Computed values

Mg2YNbO6 (R3) | DFT-r2SCAN | ρ_calc 4.674 g/cm³ | average distance from each atom to its closest neighbor 2.006 Å | lattice parameter along the a axis 5.309 Å | lattice constant c 14.26 Å | mean distance between the yttrium site and the 6 closest atoms 2.279 Å
In₆TeS₁₂ (R3̄) | DFT-PBEsol | ρ_calc 4.659 g/cm³ | average distance from each atom to its closest neighbor 2.543 Å | lattice parameter along the a axis 11.34 Å | lattice constant c 11.52 Å | mean distance between the indium site and the 7 closest atoms 2.822 Å
Sc₂CdSi₂ (P4/mbm) | DFT-r2SCAN | ρ_calc 4.640 g/cm³ | average distance from each atom to its closest neighbor 2.592 Å | lattice parameter along the a axis 6.868 Å | lattice constant c 3.923 Å | mean distance between the cadmium site and the 4 closest atoms 2.739 Å
TaS (tantalum monosulfide) (R3̄m) | DFT-r2SCAN | ρ_calc 11.32 g/cm³ | average distance from each atom to its closest neighbor 2.595 Å | lattice parameter along the a axis 3.099 Å | lattice constant c 11.28 Å | mean distance between the sulfur site and the 6 closest atoms 2.595 Å [observed: TaS (phase not stated): density = 9.2 g/cm³]
Zr₃WO₈ (P1) | DFT-r2SCAN | ρ_calc 7.087 g/cm³ | average distance from each atom to its closest neighbor 2.053 Å | lattice parameter along the a axis 5.081 Å | cell parameter along the b axis 5.162 Å | lattice constant c 5.317 Å | Zr–neighbour distance averaged over the 7 closest atoms 2.160 Å
PbP (P3̄m1) | r2SCAN+rVV10 | ρ_calc 8.239 g/cm³ | average distance from each atom to its closest neighbor 2.768 Å | lattice parameter along the a axis 3.364 Å | lattice constant c 9.795 Å | mean distance between the lead site and the 4 closest atoms 3.291 Å
RuCu (P4mm) | DFT-r2SCAN | ρ_calc 10.77 g/cm³ | average distance from each atom to its closest neighbor 2.552 Å | lattice parameter along the a axis 2.664 Å | lattice constant c 10.73 Å | mean distance between the ruthenium site and the 12 closest atoms 2.627 Å
In2S3 (R-3m) | r2SCAN+rVV10 | ρ_calc 4.828 g/cm³ | average distance from each atom to its closest neighbor 2.574 Å | lattice parameter along the a axis 3.800 Å | lattice constant c 26.88 Å | mean distance between the indium site and the 6 closest atoms 2.668 Å [observed: In2S3 (I41/amd): density = 4.63 g/cm³]
Zn4Al (Cmmm) | DFT-r2SCAN | ρ_calc 5.917 g/cm³ | average distance from each atom to its closest neighbor 2.579 Å | lattice parameter along the a axis 4.420 Å | cell parameter along the b axis 8.362 Å | lattice constant c 4.381 Å | mean distance between the zinc site and the 11 closest atoms 2.798 Å
Mn₂CoMoO₆ (R3) | DFT-PBEsol | ρ_calc 6.477 g/cm³ | average distance from each atom to its closest neighbor 1.913 Å | lattice parameter along the a axis 4.696 Å | lattice constant c 14.53 Å | mean distance between the cobalt site and the 6 closest atoms 1.999 Å
ordered Mg₀.₅Cd₀.₅Cu (Fm3̄m) | DFT-r2SCAN | ρ_calc 7.139 g/cm³ | average distance from each atom to its closest neighbor 2.711 Å | lattice parameter along the a axis 6.261 Å | mean distance between the cadmium site and the 8 closest atoms 2.711 Å
zincblende gallium antimonide, -1% biaxial strain in the (001) plane | DFT-r2SCAN | ρ_calc 5.582 g/cm³ | average distance from each atom to its closest neighbor 2.645 Å | shortest Ga–X distance (X in the first shell) 2.645 Å | maximum distance from Ga to its first-shell neighbors 2.645 Å | lattice strain perpendicular to the (001) planes 0.847 % [observed: unstrained GaSb (F-43m): density = 5.619 g/cm³ (single crystal, 293 K)]
BeCdSSe (R3m) | DFT-r2SCAN | ρ_calc 4.579 g/cm³ | average distance from each atom to its closest neighbor 2.294 Å | lattice parameter along the a axis 3.840 Å | lattice constant c 19.80 Å | mean distance between the beryllium site and the 4 closest atoms 2.271 Å
ordered HfSi₀.₇₅Ge₀.₂₅ (Pm) | DFT-r2SCAN | ρ_calc 10.50 g/cm³ | average distance from each atom to its closest neighbor 2.598 Å | lattice parameter along the a axis 5.250 Å | cell parameter along the b axis 3.801 Å | lattice constant c 6.902 Å | cell angle beta (conventional cell) 90.07 °
Y₄C₃ (I4̄3d) | DFT-r2SCAN | ρ_calc 5.322 g/cm³ | average distance from each atom to its closest neighbor 2.433 Å | lattice parameter along the a axis 7.877 Å | mean distance between the yttrium site and the 3 closest atoms 2.433 Å
In₂GaNSb₂ (P4̄m2) | DFT-r2SCAN | ρ_calc 6.049 g/cm³ | average distance from each atom to its closest neighbor 2.464 Å | lattice parameter along the a axis 4.151 Å | lattice constant c 17.74 Å | mean distance between the nitrogen site and the 4 closest atoms 2.301 Å